Cu5As (space group Cmmm, No. 65) by r²SCAN => reflectance at 450 nm 53 %, reflectance at 550 nm 54 %, reflectance at 633 nm 60 %, reflectance at 650 nm 62 %
C21H15FO2S (space group P21) by r2SCAN+rVV10 => volume 9.6 Å3/atom
SnAgTeO6 (space group C2/c, No. 15) by r²SCAN => C46 -2.3 GPa
InAu8 (space group I4/mmm, No. 139) by r²SCAN => D(E_F) 0.28 per eV per atom
Zn3Ag2Ca (space group P6/mmm, No. 191) by r²SCAN => reflectance at 450 nm 56 %, reflectance at 550 nm 74 %, reflectance at 633 nm 77 %, reflectance at 650 nm 78 %
Cr2PSe6 (space group P-31m, No. 162) by r2SCAN+rVV10 => largest on-site spin moment (sphere-integrated) 2.69 Bohr magnetons
IrCo2V (space group P4/mmm, No. 123) by r²SCAN => J_s 0.42 T, spin polarization at the Fermi level -73 %
Sr3Rh4Cu2 (space group C2/m) by r²SCAN => volume 21.6 Å3/atom
Cu5K2Te5 (space group Cmcm, No. 63) by r2SCAN+rVV10 => DOS(E_F) (with SOC) 0.20 per eV per atom
C7H13CoN6 (space group P21/m, No. 11) by r2SCAN+rVV10 => 3d orbital population per Co atom (occupied states) 7.5, Co 3d-band center vs. VBM (occupied states) -1.19 eV, 2p orbital population per C atom (occupied states) 2.7, C 2p-band center vs. VBM (occupied states) -4.03 eV, 2p orbital population per N atom (occupied states) 3.8, N 2p-band center vs. VBM (occupied states) -3.58 eV
Ca2Sc2Bi2S (space group I4/mmm) by r2SCAN+rVV10 => mean atoms-in-molecules (AIM) charge on Ca 1.40 e, mean atoms-in-molecules (AIM) charge on Sc 1.44 e, mean atoms-in-molecules (AIM) charge on Bi -1.94 e, mean atoms-in-molecules (AIM) charge on S -1.81 e
Pa2KS5 (space group Immm, No. 71) by r2SCAN+rVV10 => net magnetization 0.12 μB/atom